Calculated properties

WC gives a (100) slab of Li2PbGeSe4 in I-42m (6.8 Å film) (remark: doubtful: it includes the strain energy of another functional's geometry) a surface energy per unit area of 0.39 J/m².

DFT-PBEsol gives a (11-20) slab of MgGeSb2 in P3m1 (6.6 Å film) a surface energy per unit area of 0.33 J/m².

optB88-vdW gives a (100) slab of CaPt2Ga2 in I4/mmm (4.1 Å film) (remark: doubtful: it includes the strain energy of another functional's geometry) a surface energy per unit area of 1.15 J/m².

DFT-PBEsol gives a (010) slab of HgZn3Te4 in Cm (4.4 Å film) a surface energy per unit area of 0.23 J/m².

hybrid DFT (HSE06) gives a (010) slab of MgY3Pd2CuAl2 in Amm2 (18.5 Å film) (remark: doubtful: it includes the strain energy of another functional's geometry) a surface energy per unit area of 1.46 J/m².

DFT (r2SCAN) gives a (001) slab of CeAgSi2 in Cmcm (4.1 Å film) (remark: doubtful: it includes the strain energy of another functional's geometry) a surface energy per unit area of 1.20 J/m².

WC predicts that a (110) slab of Mg5AgSn4 in P4/mmm (7.0 Å film) (remark: doubtful: it includes the strain energy of another functional's geometry) has a surface energy per unit area of 0.67 J/m².

r2SCAN+rVV10 predicts that a (110) slab of Co3CuAl4 in P4/mmm (10.0 Å film) has a surface energy per unit area of 2.38 J/m².

DFT-PBEsol predicts that a (10-10) slab of LaIrSb in P-62m (19.4 Å film) has a surface energy per unit area of 1.00 J/m².

hybrid DFT (HSE06) gives a (11-20) slab of SrPdAs in P6_3/mmc (4.2 Å film) (remark: doubtful: it includes the strain energy of another functional's geometry) a surface energy per unit area of 1.00 J/m².

DFT-PBEsol predicts that a (110) slab of ZrPtZn2 in F-43m (4.5 Å film) has a surface energy per unit area of 1.61 J/m².

PET-OMAD-S (machine-learned potential) predicts that a (100) slab of Mg3IrCu in Cmcm (8.9 Å film) has a surface energy per unit area of 1.04 J/m².